formula & symmetry & system & method & remark & result \\
\hline
monoclinic hafnia & P21/c, No. 14 & substitutional vanadium on the Hf site, charge 0, spin 1/2, about C1 symmetry, nucleus: Hf with 7 O at 2.04 to 2.24 Å, 3.39 Å from the atom with the most spin & r2SCAN on HSE06 geometries & - & site spin magnetisation (Voronoi-cell integration) 0.003 electrons \\
4H-silicon carbide & - & Mo_i center, 4H polytype, charge +1, spin 1/2, about C3v symmetry, nucleus: C with 4 Si at 1.83 to 2.06 Å and 1 Mo at 2.19 Å, 2.19 Å from the atom with the most spin, mean of 3 alike & r2SCAN on HSE06 geometries & - & site spin magnetisation (Voronoi-cell integration) 0.065 electrons \\
HZO & Pc, No. 7 & Si_Hf-V_O pair, polar orthorhombic phase, Hf and Zr in alternate (001) planes, charge -1, spin 1/2, on the O site with 2 Hf and 1 Zr at a mean 2.11 Å, about C1 symmetry, nucleus: O with 1 Si at 1.73 Å, 1 Hf at 2.09 Å and 1 Zr at 2.28 Å, 1.73 Å from the atom with the most spin & r2SCAN on HSE06 geometries & - & site spin magnetisation (Voronoi-cell integration) 0.036 electrons \\
silicon & - & Ag_Si-H_i pair, charge 0, spin 1, about C3v symmetry, nucleus: Si with 3 Si at 2.32 to 2.33 Å and 1 Ag at 2.44 Å, with the most spin, mean of 3 alike & DD-PBE0 on HSE06 geometries & not fully relaxed & site spin magnetisation (Voronoi-cell integration) 0.274 electrons \\
monoclinic zirconium dioxide & P21/c, No. 14 & Hf_Zr-Y_Zr pair, charge +1, spin 1, about C1 symmetry, nucleus: Zr with 7 O at 2.09 to 2.18 Å, 2.18 Å from the atom with the most spin & hybrid DFT (HSE06) & - & site spin magnetisation (Voronoi-cell integration) -0.035 electrons; net s-electron spin within the atom's projector augmented-wave sphere -0.006 electrons; integrated p spin density inside the atomic PAW sphere -0.002 electrons; d-orbital spin population in the atom's PAW sphere -0.026 electrons \\
hafnium silicate & I41/amd, No. 141 & F_O-N_O pair, charge -1, spin 1/2, about Cs symmetry, nucleus: Hf with 1 N at 2.08 Å, 6 O at 2.11 to 2.32 Å and 1 F at 2.29 Å, 3.37 Å from the atom with the most spin & PBEsol on HSE06 geometries & this charge is never the stable one & site spin magnetisation (Voronoi-cell integration) 0.021 electrons \\
cubic diamond (carbon) & - & Al_C-Mg_C pair, charge 0, spin 1/2, about Cs symmetry, nucleus: C with 4 C at 1.50 to 1.56 Å, 1.5 Å from the atom with the most spin, mean of 2 alike & r2SCAN on HSE06 geometries & - & site spin magnetisation (Voronoi-cell integration) 0.003 electrons \\
aluminum nitride & - & Ge_Al-Si_Al pair, charge +1, spin 1/2, about Cs symmetry, nucleus: Si with 4 N at 1.72 to 1.80 Å, part of the defect, 3.22 Å from the atom with the most spin & r2SCAN on HSE06 geometries & this charge is never the stable one & site spin magnetisation (Voronoi-cell integration) 0.023 electrons \\
beta-silicon nitride & - & Cd_Si center, charge -1, spin 1/2, about Cs symmetry, nucleus: Si with 4 N at 1.72 to 1.73 Å, 1.73 Å from the atom with the most spin, the higher in isotropic coupling's size of 2 such & r2SCAN on HSE06 geometries & - & site spin magnetisation (Voronoi-cell integration) -0.002 electrons \\
diamond-cubic Ge & Fd-3m & W on Ge's site, at the measured lattice, charge 0, spin 1, about Td symmetry, nucleus: W with 4 Ge at 2.48 Å, part of the defect and with the most spin & r2SCAN on HSE06 geometries & - & site spin magnetisation (Voronoi-cell integration) 1.656 electrons \\
cubic Y2O3 & Ia-3 & Si on Y's site, charge +2, spin 1/2, on the Y site with 6 O at a mean 2.28 Å, about C1 symmetry, nucleus: Si with 4 O at 1.68 to 1.69 Å, part of the defect, 2.97 Å from the atom with the most spin & r2SCAN on HSE06 geometries & - & site spin magnetisation (Voronoi-cell integration) -0.003 electrons \\
alpha-quartz SiO2 & P3221 & Ga on Si's site next to S on O's site, charge +2, spin 1/2, about C1 symmetry, nucleus: S with 1 O at 1.58 Å and 1 Si at 2.35 Å, part of the defect and with the most spin & DD-PBE0 on HSE06 geometries & - & site spin magnetisation (Voronoi-cell integration) 0.743 electrons \\